Crystal, Space group, Case, Theory, Remark, Result
"a 2-atom Sb cluster on Ru(0001), with a full layer of H in fcc hollows", -, lowest heaped or upright form, r2SCAN+rVV10, -, "shortest Sb-Sb internuclear distance in the cluster 2.63 Å; shortest distance to a surface Ru atom 2.64 Å; overall charge state of the cluster from Bader charge analysis 0.26 e; net spin magnetization of the cluster by Hirshfeld partitioning 1.1 Bohr magnetons; cluster–support adhesion energy, E_adh (gas-phase cluster fixed in the adsorbed geometry as reference, positive for binding) 1.50 eV"
alpha-quartz SiO2, P3221, "C on O's site next to interstitial Li, net spin 1 μB at charge +2 and 2 μB at charge +1, in a metastable form at charge +1", DFT-r2SCAN, "one charge is never the lowest (negative U); the pair isn't bound at some charges; one vibration describes it poorly; such barriers missed their lab check, and real ones can be far lower", "classical barrier to hole trapping by the defect in charge state +1, from configuration-coordinate curves 0.55 eV"
"amorphous multicomponent oxide with In, Ga and Zn cations in a mole ratio of 3:1:1", -, "In atom (neighbours O at 2.11, 2.12, 2.15 and 2.16 Å; nearest metal Zn at 3.27 Å; 2.12 Å from the defect) with the most spin in its sphere at an O vacancy holding one H (charge 0; as H on metal; the missing O was bonded to 3 In; nearest metals In at 2.0 Å, In at 2.1 Å, In at 2.1 Å, Ga at 3.5 Å and In at 3.8 Å)", HSE06 on r2SCAN geometries, a learned potential made the glass; it may ionize in a larger cell; this form is never the stable one in HSE06, s-orbital spin population in the atom's PAW sphere 0.174 electrons; np↑ − np↓ within the atomic PAW sphere 0.070 electrons; net spin of d character in the atom's projector augmented-wave sphere 0.011 electrons
"HfO2(-111) (monoclinic, clean surface)", -, "surface Hf atom (bonded to 5 O, and to Cl of the adsorbate; 0.8 Å below the adsorbate-free surface's top heavy atom) beside the adsorbed product of the step TiCl3* → TiCl2* + Cl* (earlier: TiCl4 dissociates at its bond to Cl), coverage 0.76 per nm²", r2SCAN+rVV10, the product may have lower forms, d_min(Hf–O) 1.92 Å; largest bond length d(Hf–O) 2.28 Å; d(Hf–Cl_ads) 2.97 Å
oxygen interstitial (O_i) in the vicinity of the SiO2–4H-SiC(1-100) interface, -, "0.0 Å into the 4H-SiC from interface 2, bonded to 2 Si at charge +1, bonded to 2 Si at charge -2", DFT-HSE06, one site in one model; the defect moves or rebonds away from this site; this method missed its lab check, "0/-2 trap level above the valence band edge of 4H-SiC 2.68 eV; ε(0/-2) relative to the conduction band minimum of 4H-SiC, measured downward 0.46 eV; 0/-2 trap level above the valence band edge of amorphous SiO2 5.13 eV; trap depth below the conduction band of amorphous SiO2, 0/-2 transition 2.34 eV"
SiCl4 on Si-terminated PtSi(011) (cell axes b < a < c) pre-covered with 5.1 Cl/nm², -, 1.58 nm² cell, rev-vdW-DF2, -, "total net Bader charge summed over the adsorbate atoms 0.00 e; work function change upon adsorption, ΔΦ 0.01 eV; highest harmonic wavenumber of the adsorbate 592 1/cm"
"ZrCp(NMe2)3 adsorbed on GaN(0001), with OH on three in four of the top Ga atoms and H2O on the rest", -, "coverage 0.95 per nm², intact", r2SCAN+rVV10, "the slab has an unscreened polarization field; the surface is metastable, as it has a lower form", "q_ads (Bader, net) 0.03 e; VL shift upon adsorption -0.20 eV"
amorphous In-Ga-Zn oxide (In:Ga:Zn = 4:2:3), -, "O atom (neighbours Ga at 1.89 Å (which has 4 O), Zn at 1.97 Å (4 O), In at 2.13 Å (5 O), In at 2.21 Å (5 O); 2.91 Å from the defect) at an O vacancy (charge +2; the missing O was bonded to 1 In, 1 Ga and 2 Zn; nearest metals Zn at 2.1 Å, In at 2.5 Å, Ga at 2.6 Å, Zn at 2.7 Å and Zn at 3.5 Å), 1 eV broadening, energy scale calibrated to ZnO's measured peak", r2SCAN with a full core hole, not checked against measurements; a learned potential made the glass; includes a lasting rearrangement of the glass, height of the only peak in the O K-edge absorption cross-section 1.34 Mb
beta-Si3N4, -, "P_Si-Ge_Si, net spin 1 μB at charge 0 and 0 μB at charge -1, in a metastable form at charge 0", DFT-HSE06, "one charge is never the lowest (negative U); it has rearranged away from the named sites; the carrier changes its orbital on the way; one vibration describes it poorly; such barriers missed their lab check, and real ones can be far lower", "classical e⁻ capture barrier (CCD curve crossing, q_initial = 0) 0.02 eV; Marcus barrier for conduction-band electron capture by the 0 charge state 0.02 eV; activation barrier for capture of a hole at charge -1, Marcus model 0.02 eV"
zinc-blende InP, -, "P_In-P_In, charge -1, spin 1/2, about C1 symmetry, nucleus: In with 4 P at 2.56 to 2.57 Å, 4.45 Å from the atom with the most spin", DFT-HSE06, this charge is never the stable one; the isotropic part lacks core polarization, ¹¹⁵In isotropic hyperfine constant 108 MHz; b(¹¹⁵In) (A∥ = a + 2b) 8.96 MHz
reaction Cu(CF3C(O)CC(CF3)O)(hfac)* → Cu(hfac)* + CF3C(O)CC(CF3)O* on Al/Cu-terminated θ-CuAl2(101), -, hfac: hexafluoroacetylacetonate, harmonic transition-state theory on RPBE//rev-vdW-DF2, the surface itself rearranges, log10 of the forward rate constant in s⁻¹ at 200 °C 8.8; log10 of the forward rate constant in s⁻¹ at 300 °C 9.5; log10 of the forward rate constant in s⁻¹ at 400 °C 9.9
amorphous In-Ga-O with In:Ga = 1:2, -, "Ga atom (bonded to 4 O at 1.83 to 1.88 Å), defect-free, quenched sample 6", r2SCAN with semicore states, such values missed their lab check; a learned potential made the glass, ⁷¹Ga quadrupolar coupling constant C_Q 28.9 MHz
extra O atom at an interstitial site near the amorphous HfO2/amorphous In3GaZn2O8 interface, -, "5.8 Å into the amorphous In3GaZn2O8 from interface 2, bonded to 1 O at charge +2, bonded to 1 Ga + 2 In + 1 Zn at charge -2, Fermi level at the VBM of amorphous In3GaZn2O8, against O2 molecules", DFT-HSE06, one site in one model; the defect moves or rebonds away from this site; its depth differs with its charge; not checked against measurements, formation energy for a defect charge of -1 3.07 eV
"aqueous conversion of [TiO(C3H4O3)(OH)2]²⁻ (distorted trigonal bipyramidal, singlet, ligand bound by 1 alcohol O and 1 carboxyl O) to [Ti(C3H4O3)(OH)4]²⁻ (octahedral, singlet, ligand bound by 1 alcohol O and 1 carboxyl O)", -, "balanced by liquid water; ligand, in any protonation state: L-lactate", ωB97M-V/SMD//B3LYP-D4 with no outer waters, not checked against measurements, standard free energy change ΔG° at 25 °C 13.1 kJ/mol
gas-phase ion-pair formation e⁻ + Pt(MeCp)Me2(NH2) → PtMe2(NH2)⁺ + MeCp⁻ + e⁻, -, -, r2SCAN-D4//ωB97X-D3(BJ), not checked against measurements, 0 K thermochemical limit for the reaction 8.08 eV
SiH4 adsorbed on Ni/Si-terminated NiSi(111) precovered with 6.9 Cl per nm², -, 1.16 nm² cell, rev-vdW-DF2, -, closest Si(ads)–Ni(surf) contact 2.84 Å; closest H(ads)–Ni(surf) contact 1.65 Å; maximum Si-H bond length within the adsorbate 1.56 Å